According to r2SCAN+rVV10, dichlorobis(cyclopentadienyl)hafnium adsorbed on a full inhibitor layer of acetylacetone (enol) (bound by Hacac + NH2* → C5H7O2* + NH3; 3.4 per nm²), less one molecule per cell, on non-crystalline Si3N4 with 4.3 surface NH2 and 4.3 surface NH per square nanometer (surface cell area 1.16 nm²) (remark: not checked against measurements; one patch of a glass that a learned potential made; the slab has a lower form) has an E_ads of the molecule (negative = bound) of -0.96 eV.
At the r²SCAN level, B on Hf's site in HfZrO4 (P21) (an ordered alloy) shows a QTAIM charge of the B atom with the defect in the +3 charge state of 2.42 e, a QTAIM charge of the B atom with the defect in the +2 charge state of 2.42 e, a QTAIM charge of the B atom with the defect in the +1 charge state of 2.42 e and a QTAIM charge of the B atom with the defect in the -1 charge state of 2.41 e.
According to r²SCAN, an In atom (bonded to 6 O; 3.82 Å from the defect) at an O vacancy (charge 0; the missing O was bonded to 4 In; nearest metals In at 1.9 Å, In at 2.1 Å, In at 2.3 Å, In at 2.3 Å and In at 3.4 Å) in amorphous In-Ga-Zn oxide (In:Ga:Zn = 10:1:1) (remark: such values missed their lab check, which had only other elements; a learned potential made the glass; the sign means little, as η is near 1) has a ¹¹⁵In C_Q of -202 MHz and a ηQ of 0.94.
At the r2SCAN+rVV10 level, wurtzite ZnO with Cd on 16.7% of the cation sites (stress-free, one quasi-random Zn40Cd8O48 cell) (remark: not checked against measurements) shows a piezoelectric coupling coefficient kt^2 of 10.0 %.